Computed values

O(i)–F(i) in diamond cubic Si (Fd-3m, no. 227) (charge +1, C1 but nearly Cs symmetry, local vibrational mode: the 3rd highest of 3, mainly a stretch of Si-F) was studied in r2SCAN, where its ν_harm equals 606 cm^-1, its vibrational wavenumber in the harmonic approximation using a cell with 64 sites and a single k point equals 602 cm^-1 and its wavenumber ν̃ in the harmonic approximation (Si-30 replacing one Si-28 atom 1.61 Å away from the defect's O) equals 601 cm^-1. H(i)–V(As) in CuAu-type In0.5Ga0.5As (In and Ga in alternate (001) planes (the real alloy is mostly random), charge 0, Cs symmetry, local vibrational mode: the highest of 3, mainly a stretch of Ga-H) was studied in HSE06 at r²SCAN's lattice (remark: the structure may be metastable in r2SCAN), where its vibrational wavenumber in the harmonic approximation using a cell with 64 sites and a single k point equals 1836 cm^-1. Within r2SCAN, H(i)–Ga(Hf) in ordered Hf0.5Zr0.5O2 (Pc, no. 7) (polar orthorhombic phase, Hf and Zr in alternate (001) planes, charge -2, C1 symmetry, local vibrational mode: the highest of 3) (remark: the structure may be metastable in r2SCAN) is found to have a ν_harm of 1532 cm^-1 and a wavenumber ν̃ in the harmonic approximation for ²H on the defect's H site of 1095 cm^-1. Within PBEsol, the band of the Si-O stretch of OH bonded to Si (mixed with the motion of the slab's own bonds; one mode per cell) at the reacting site after the step O-H* + RuCp2 → O-Ru(C5H5)* + CpH on α-cristobalite SiO2(101) with a single-silanol density of 4.9 nm⁻² (supercell cross-section 1.6 nm²) (remark: such values missed their lab check in r2SCAN+rVV10; the product may have lower forms) is found to have a ν̃_harm of 905 cm^-1. Within RPBE at r²SCAN's lattice, Y(Hf)–Si(Hf) in baddeleyite-type HfO2 (charge -1, C1 symmetry, local vibrational mode: the 3rd highest of 3, mainly a stretch of O-Si) (remark: its lab check passed, but had no case like this; the structure may be metastable in r2SCAN; may lie within the host's longitudinal optical band) is found to have a ν_harm of 814 cm^-1. Within HSE06 at r²SCAN's lattice, Zr(Al)–C(O) in α-Al2O3 (R-3c, no. 167) (charge -1, C1 symmetry, local vibrational mode: the 2nd highest of 2) (remark: its lab check passed, but had no case like this; may lie within the host's longitudinal optical band) is found to have a ν_harm of 917 cm^-1. Within rev-vdW-DF2, the band of the antisymmetric C-H stretch of CH3 bonded to Si (the lower in wavenumber of 2 such; 2 modes per cell) at the reacting site after the step SiMe3(NMe2) → SiMe3* + NMe2* on bare AlN(10-10) (supercell cross-section 0.9 nm²) (remark: the product may have lower forms) is found to have a mean harmonic wavenumber weighted by IR intensity of 3004 cm^-1. Within r2SCAN, V(In)–N(O) in GaInO4Zn (P2/m, no. 10) (Ga and Zn ordered in rows, charge +2, C1 symmetry, local vibrational mode: the 3rd highest of 3) (remark: its lab check passed, but had no case like this) is found to have a ν_harm of 860 cm^-1 and a harmonic vibrational frequency with the defect's ¹⁴N replaced by ¹⁵N of 855 cm^-1. Within PBEsol at r²SCAN's lattice, Mg on Ga's site next to interstitial H in wurtzite GaN (P63mc) (charge 0, Cs symmetry, local vibrational mode: the 3rd highest of 4, a bend or wag of H across its bond to N) is found to have a ν_harm of 961 cm^-1. Within PBEsol at r²SCAN's lattice, H(i) in rutile GeO2 (charge +1, Cs symmetry, local vibrational mode: the 2nd highest of 4, a bend or wag of H across its bond to O) is found to have a ν_harm of 1249 cm^-1. Within ωB97X-D3(BJ), gaseous SF2⁺ (doublet, cation of: sulfur difluoride) is found to have a harmonic frequency ω_1 (of 3 modes, lowest first) of 411 cm^-1, a harmonic frequency ω_2 (of 3 modes, lowest first) of 1014 cm^-1 and a harmonic frequency ω_3 (of 3 modes, lowest first) of 1034 cm^-1. H(i)–Mg(Si) in 4H-CSi (P6_3mc, no. 186) (4H polytype, charge 0, C1 but nearly Cs symmetry, local vibrational mode: the highest of 3, mainly a stretch of C-H) was studied in r2SCAN (remark: a nearby empty level may soften the modes too much; rough, as the stretch pulls hard on its neighbours), where its ν_harm equals 3200 cm^-1, its vibrational wavenumber in the harmonic approximation using a cell with 96 sites and a single k point equals 3144 cm^-1, its wavenumber ν̃ in the harmonic approximation for ²H on the defect's H site equals 2337 cm^-1 and its ω_harm (one ¹²C → ¹³C, 1.08 Å from defect H) equals 3193 cm^-1. The band of the N-H stretch of NH bonded to two Si (9 modes per cell) on β-Si3N4(0001) with 6.0 Si-H and 6.0 NH per nm² (1.5 nm² cell) was studied in r²SCAN+rVV10 (remark: such values missed their lab check in r2SCAN+rVV10), where its mean harmonic wavenumber weighted by IR intensity equals 3536 cm^-1, its anharmonic wavenumber estimated from a Morse potential equals 3378 cm^-1 and its harmonic freq. (deuterated, H → D) equals 2584 cm^-1. H(i)–V(S) in 2H-S2W (2H polytype, at the measured lattice, charge +1, C3v symmetry, local vibrational mode: the highest of 2) was studied in r2SCAN, where its ν_harm equals 1108 cm^-1 and its wavenumber ν̃ in the harmonic approximation for ²H on the defect's H site equals 786 cm^-1. Within RPBE at r²SCAN's lattice, H(i)–In(Ga) in beta-Ga2O3 (C2/m, no. 12) (charge +1, at a 6-fold site of Ga, C1 symmetry, local vibrational mode: the 2nd highest of 3, a bend or wag of H across its bond to O) is found to have a vibrational wavenumber in the harmonic approximation using a cell with 80 sites and a single k point of 1240 cm^-1. gaseous WFCl2⁻ (quintet, anion of: dichlorofluorotungsten) was studied in ωB97X-D3(BJ) (remark: a ground state's spin is unsure), where its harmonic frequency ω_1 (of 6 modes, lowest first) equals 62 cm^-1, its harmonic frequency ω_2 (of 6 modes, lowest first) equals 79 cm^-1, its harmonic frequency ω_3 (of 6 modes, lowest first) equals 168 cm^-1, its harmonic frequency ω_4 (of 6 modes, lowest first) equals 302 cm^-1, its harmonic frequency ω_5 (of 6 modes, lowest first) equals 319 cm^-1 and its harmonic frequency ω_6 (of 6 modes, lowest first) equals 546 cm^-1. H(i)–V(Sn) in cassiterite (O2Sn) (charge -3, C1 but nearly Cs symmetry, local vibrational mode: the 2nd highest of 3 found about its light atoms, a bend or wag of H across its bond to O) was studied in r2SCAN (remark: further local modes may be missing), where its ν_harm equals 1098 cm^-1 and its harmonic vibrational frequency with ¹⁸O substituted for ¹⁶O at an O site 0.98 Å from the defect H atom equals 1092 cm^-1. Within ωB97X-D3(BJ), gaseous NBr3⁻ (doublet, anion of: nitrogen tribromide) is found to have a harmonic frequency ω_1 (of 6 modes, lowest first) of 64 cm^-1, a harmonic frequency ω_2 (of 6 modes, lowest first) of 87 cm^-1, a harmonic frequency ω_3 (of 6 modes, lowest first) of 182 cm^-1, a harmonic frequency ω_4 (of 6 modes, lowest first) of 213 cm^-1, a harmonic frequency ω_5 (of 6 modes, lowest first) of 550 cm^-1 and a harmonic frequency ω_6 (of 6 modes, lowest first) of 637 cm^-1. gaseous YCl2 (name: yttrium dichloride) was studied in ωB97X-D3(BJ), where its harmonic frequency ω_1 (of 3 modes, lowest first) equals 60 cm^-1, its harmonic frequency ω_2 (of 3 modes, lowest first) equals 358 cm^-1 and its harmonic frequency ω_3 (of 3 modes, lowest first) equals 391 cm^-1. O(P)–N(P) in cubic InP (F-43m, no. 216) (charge 0, Cs symmetry, local vibrational mode: the 6th highest of 6, in a phonon gap) was studied in r2SCAN (remark: its lab check passed, but had no case like this), where its ν_harm equals 190 cm^-1 and its harmonic wavenumber after ¹⁶O → ¹⁸O isotopic substitution of the defect's oxygen equals 184 cm^-1. H(i) in baddeleyite (O2Zr) (charge +1, C1 symmetry, local vibrational mode: the 2nd highest of 2, a bend or wag of H across its bond to O) was studied in PBEsol at r²SCAN's lattice, where its ν_harm equals 901 cm^-1. gaseous ReO2⁺ (triplet, cation of: rhenium dioxide) was studied in ωB97X-D3(BJ) (remark: a ground state's spin is unsure), where its harmonic frequency ω_1 (of 3 modes, lowest first) equals 355 cm^-1, its harmonic frequency ω_2 (of 3 modes, lowest first) equals 1055 cm^-1 and its harmonic frequency ω_3 (of 3 modes, lowest first) equals 1147 cm^-1. Within r2SCAN, H(i)–Li(Zn) in wurtzite OZn (P6_3mc, no. 186) (charge 0, C3v symmetry, local vibrational mode: the 3rd highest of 5, shared by the defect's Li and H, 2-fold degenerate) (remark: its lab check passed, but had no case like this; may lie within the host's longitudinal optical band) is found to have a ν_harm of 594 cm^-1, a harmonic vibrational frequency ω calculated with the smaller number of displacements used for comparing DFT functionals of 596 cm^-1 and a harmonic frequency with ⁶Li replacing ⁷Li at the defect's Li site of 614 cm^-1. B on Ge's site in zinc-blende SiGe (F-43m) (an ordered alloy, charge -1, Td symmetry, local vibrational mode: the highest of 2, 3-fold degenerate) was studied in HSE06 at r²SCAN's lattice, where its vibrational wavenumber in the harmonic approximation using a cell with 64 sites and a single k point equals 615 cm^-1.